First-principles data

With an independent-particle absorption spectrum (r2SCAN, shifted to HSE06's gap), we obtain for SbBO₃ (P2₁) (gap: HSE06, wavelength: 589, thickness: 500) a constringence of 26.0.
Calculations on Cs2VOF5 (I4mm) (gap: HSE06, wavelength: 589, thickness: 500) with an independent-particle absorption spectrum (PBEsol, shifted to HSE06's gap) yield a constringence of 37.4.
Calculations on KSbO2 (C2/c) (gap: HSE06, wavelength: 589, thickness: 500) with an independent-particle absorption spectrum (r2SCAN, shifted to HSE06's gap) yield a constringence of 17.4.
With an independent-particle absorption spectrum (r2SCAN, shifted to HSE06's gap), we obtain for Ba₂O₂F₂ (C2/m) (gap: HSE06, wavelength: 589, thickness: 500) a constringence of 53.5.
With r2SCAN+D4 with independent particles and HSE06's gap, we obtain for GaTeCl (P1) a constringence of 11.4.
Calculations on AlKH₂F₂ (P4/mmm) (gap: HSE06, wavelength: 589, thickness: 500) with an independent-particle absorption spectrum (r2SCAN+rVV10, shifted to HSE06's gap) yield a constringence of 49.0.
Calculations on AgNaKPS₄ (I4̄) (gap: HSE06, wavelength: 1064, thickness: 500) with an independent-particle absorption spectrum (r2SCAN, shifted to HSE06's gap) yield a constringence of 18.1.